First-principles data

Task: estimate the r²SCAN+rVV10 result for the reaction In-O-H* + GaMe3 → In-O-GaMe2* + CH4 (next cycle's ligand exchange; following O-H* + InMe3 → O-InMe2* + CH4 and then O-InMe2* + H2O → O-InMe(OH)* + CH4 and then O-InMe(OH)* + H2O → O-In(OH)2* + CH4; the grafted In is bonded to one O and one OH of the surface) on α-cristobalite SiO2(101) with 4.9 single silanols per nm² (1.63 nm² cell) (remark: the starting surface has a lower form).
Answer: highest occupied level of the slab (before the step, relative to vacuum) -7.62 eV, lowest unoccupied level of the slab (before the step, relative to vacuum) -2.60 eV, highest occupied level of the slab (after the step, with any gaseous product gone, relative to vacuum) -6.09 eV and lowest unoccupied level of the slab (after the step, with any gaseous product gone, relative to vacuum) -2.41 eV